r2SCAN gives Tl2Cu2SnS4 (#72) a minimum Cu–S interatomic distance of 2.29 Å, a minimum Sn–S interatomic distance of 2.41 Å and a minimum Tl–S interatomic distance of 3.28 Å.
r2SCAN predicts that La (#166) has a first-neighbor distance r(La–La) of 3.70 Å.
r2SCAN predicts that YPd14In (#123) has a first-neighbor distance r(Pd–Pd) of 2.77 Å, a minimum Pd–In interatomic distance of 2.82 Å and a minimum Y–Pd interatomic distance of 2.82 Å.
r2SCAN predicts that Sc3IrPd2Al3 (#189) has a minimum Pd–Al interatomic distance of 2.59 Å, a minimum Ir–Al interatomic distance of 2.60 Å and a minimum Sc–Ir interatomic distance of 2.72 Å.
r2SCAN gives La3Ni4Cu2 (#12) a first-neighbor distance r(Ni–Ni) of 2.34 Å, a minimum Ni–Cu interatomic distance of 2.41 Å and a minimum La–Ni interatomic distance of 3.02 Å.
r2SCAN+rVV10 gives InGa2Sb3 (Cc) a minimum Ga–Sb interatomic distance of 2.64 Å and a minimum In–Sb interatomic distance of 2.80 Å.
r2SCAN gives FeRhSb6 (#12) a minimum Fe–Sb interatomic distance of 2.57 Å and a minimum Rh–Sb interatomic distance of 2.61 Å.
r2SCAN gives K3Mg2NpS6 (#12) a minimum Np–S interatomic distance of 2.63 Å, a minimum Mg–S interatomic distance of 2.66 Å and a minimum K–S interatomic distance of 3.15 Å.
r2SCAN gives CaNiGa (Pnma) a minimum Ni–Ga interatomic distance of 2.43 Å and a minimum Ca–Ni interatomic distance of 2.91 Å.
r2SCAN gives RbAu2Tl2 (#12) a first-neighbor distance r(Au–Au) of 2.87 Å, a minimum Au–Tl interatomic distance of 2.92 Å and a minimum Rb–Au interatomic distance of 3.45 Å.
r2SCAN predicts that FrRb2F3 (#71) has a minimum Rb–F interatomic distance of 2.78 Å and a minimum Fr–F interatomic distance of 2.93 Å.
r2SCAN predicts that Ca5Rh2Sb (#140) has a first-neighbor distance r(Rh–Rh) of 2.62 Å, a minimum Ca–Rh interatomic distance of 2.97 Å and a minimum Ca–Sb interatomic distance of 3.33 Å.